First-principles data

Crystal; Symmetry; Case; Method; Result
beta-Ti2Se; -; -; r2SCAN meta-GGA; "density 5.96 g/cm³; energy above competing phases 6 meV/atom; cohesive energy 4.89 eV/atom; states at Fermi level 0.70 per eV per atom"
Hf4NbC5; I4/mmm; -; r2SCAN meta-GGA; "density 11.78 g/cm³; energy above competing phases 11 meV/atom; cohesive energy 8.00 eV/atom; states at Fermi level 0.20 per eV per atom"
(NO2)AsF6; C2/m; S substituting for N; the study of a defect in HSE06 (with r2SCAN+rVV10's lattice and size correction); "defect's acceptor level by HSE06, above the valence-band top 3.51 eV; defect's deepest level by HSE06, from the nearer band edge 2.60 eV; dopant donor level below the conduction-band bottom, by HSE06 2.60 eV"
Pb2UTeO8; P21/c; -; HSE06 hybrid DFT; calculated band gap 3.43 eV